First-principles data

## rock-salt SrO (Fm-3m), (110) surface, 5.4 Å film
DFT (PBEsol) results
average nearest-neighbor distance: 2.483 angstrom
vertical distance between the film's topmost and bottommost nuclei: 3.444 angstrom
minimum nearest-neighbour distance: 2.465 angstrom

## MoRu2Ir2Al4 (P3m1), neutral Ru-on-Ir antisite (next to 7 Al and 1 Ru), 36-atom cell
DFT-LDA results
electronic DOS in a window of about ±0.4 eV centered on the Fermi energy: 0.747 states/eV per atom